{"compound": "β-Si3N4(0001) surface with 6.0 NH2 and 6.0 NH groups per nm²", "system": "C atom (in a molecule with no bond to the surface; bonded to 3 H and N; one of 6 alike) of intact adsorbed SiH(NMe2)3, surface coverage 0.67 nm⁻²", "method": "PBEsol ΔSCF on r2SCAN+rVV10 geometries", "remark": "not checked against measurements", "C 1s XPS chemical shift vs. gas-phase SiH[N(CH3)2]3 (C bonded to 3 H and N) [eV]": -1.06}
{"compound": "hydroxylated monoclinic (-111) HfO2 with surface densities of 2.3 × 10¹⁴ cm⁻² terminal OH, 2.3 × 10¹⁴ cm⁻² bridging OH and 2.3 × 10¹⁴ cm⁻² H2O", "system": "C atom (in C2H6Al; bonded to 3 H and Al; C-Al 1.98 Å) of the adsorbed product of the step O-H* + AlMe3 → O-AlMe2* + CH4, surface coverage 0.76 nm⁻²", "method": "PBEsol ΔSCF on r2SCAN+rVV10 geometries", "remark": "not checked against measurements; the product may have lower forms", "C 1s core-level shift with respect to C bound to 3 H and Al in gaseous TMA [eV]": -1.31}
{"compound": "amorphous SiO2 with a surface OH density of 4.1 nm⁻²", "system": "C atom (in C2H5OSi; bonded to 2 H, O and C) of the adsorbed product of the step O-H* + (O)2Si(OEt)2* → (O)3Si(OEt)* + EtOH (earlier: Si(OEt)4 binds at O-H and loses OEt as EtOH, then the grafted group loses OEt as EtOH to another O-H), surface coverage 0.69 nm⁻²", "method": "HSE06 ΔSCF on r2SCAN+rVV10 geometries", "remark": "not checked against measurements; one small patch, and a learned potential made the glass; the surface is metastable, as it has a lower form; the product may have lower forms", "ΔBE C 1s vs. C bonded to 2 H, O and C in Si(OEt)4(g) [eV]": 0.02}
{"compound": "hydroxylated monoclinic ZrO2(-111), with 4.5 bridging OH per nm²", "system": "C atom (in C5H7O2; bonded to O and 2 C; one of 2 alike) of reacted acetylacetone (enol) (split into C5H7O2 (on Zr) and H (on O)), coverage 0.75 per nm²", "method": "r2SCAN ΔSCF on r2SCAN+rVV10 geometries", "remark": "not checked against measurements; other products may be lower; less sure, as electrons probably drifted into a level that the hole pulls down", "C 1s XPS binding-energy shift w.r.t. C bonded to O and 2 C in gas-phase 2,4-pentanedione (Hacac), bond lengths C-O 1.25 Å and C-C 1.43 to 1.50 Å [eV]": -1.15, "final-state (screening) part of the C 1s shift (relative to C bonded to O and 2 C in gaseous Hacac, C-O 1.25 Å, C-C 1.43 to 1.50 Å) [eV]": -1.45}
{"compound": "H-covered Ru(0001) (θ = 1 ML, fcc sites)", "system": "C atom (in a molecule with no bond to the surface; bonded to 3 H and C; one of 2 alike) of intact adsorbed AlMe2(OiPr), surface coverage 0.99 nm⁻²", "method": "r2SCAN ΔSCF on r2SCAN+rVV10 geometries", "remark": "not checked against measurements; at best metastable, as a reacted form is lower", "core-level C 1s binding-energy shift (relative to C bonded to 3 H and C in gaseous AlMe2(OiPr), after adding the adsorbate-free surface's work function) [eV]": -1.35, "initial-state part of the C 1s shift (relative to C bonded to 3 H and C in gaseous AlMe2(OiPr), after adding the adsorbate-free surface's work function) [eV]": 0.19, "final-state (screening) part of the C 1s shift (relative to C bonded to 3 H and C in gaseous AlMe2(OiPr), after adding the adsorbate-free surface's work function) [eV]": -1.54}
{"compound": "bare Al(111)", "system": "C atom (bonded to F and 2 C; one of 2 alike) of intact adsorbed hexafluorobutadiene, coverage 0.91 per nm²", "method": "r2SCAN ΔSCF on r2SCAN+rVV10 geometries", "remark": "not checked against measurements; at best metastable, as a reacted form is lower", "core-level C 1s binding-energy shift (relative to C bonded to 2 C and F in gaseous C4F6, after adding the adsorbate-free surface's work function) [eV]": -3.82, "initial-state part of the C 1s shift (relative to C bonded to 2 C and F in gaseous C4F6, after adding the adsorbate-free surface's work function) [eV]": -0.98, "final-state (screening) part of the C 1s shift (relative to C bonded to 2 C and F in gaseous C4F6, after adding the adsorbate-free surface's work function) [eV]": -2.84}
{"compound": "amorphous Al2O3 with a surface OH density of 7.2 nm⁻²", "system": "C atom (in a molecule with no bond to the surface; bonded to 2 H and 2 C) of intact adsorbed (2,4-dimethylpentadienyl)(ethylcyclopentadienyl)ruthenium, surface coverage 0.90 nm⁻²", "method": "r2SCAN ΔSCF on r2SCAN+rVV10 geometries", "remark": "not checked against measurements; one small patch, and a learned potential made the glass; the surface is metastable, as it has a lower form", "core-level C 1s binding-energy shift (relative to C bonded to 2 H and 2 C in gaseous Ru(EtCp)(dmpd)) [eV]": -0.55, "initial-state part of the C 1s shift (relative to C bonded to 2 H and 2 C in gaseous Ru(EtCp)(dmpd)) [eV]": 0.22, "final-state (screening) part of the C 1s shift (relative to C bonded to 2 H and 2 C in gaseous Ru(EtCp)(dmpd)) [eV]": -0.77}
{"compound": "bare, unpassivated (001) surface of the C54 polymorph of TiSi2", "system": "C atom (in C3H8N; bonded to 2 H, N and C) of reacted Ti(NEtMe)4 (split into C9H24N3Ti (on Si and Ti) and C3H8N (on Ti)), surface coverage 0.64 nm⁻²", "method": "PBEsol ΔSCF on r2SCAN+rVV10 geometries", "remark": "not checked against measurements; the thin slab distorts; the surface is metastable, as it has a lower form; other products may be lower", "core-level C 1s binding-energy shift (relative to C bonded to 2 H, N and C in gaseous Ti(NEtMe)4, after adding the adsorbate-free surface's work function) [eV]": -1.42}
{"compound": "adsorbate-free Si(111) (2×2) surface with adatoms and rest atoms", "system": "C atom (in CH3; bonded to 3 H, and to Si of the surface) of reacted AlMe3 (split into C2H6Al (on Si) and CH3 (on Si)), surface coverage 0.65 nm⁻²", "method": "HSE06 ΔSCF on r2SCAN+rVV10 geometries", "remark": "not checked against measurements; the real surface's full reconstruction is left out; other products may be lower", "C 1s core-level shift with respect to C bound to 3 H and Al in gaseous TMA [eV]": -0.96}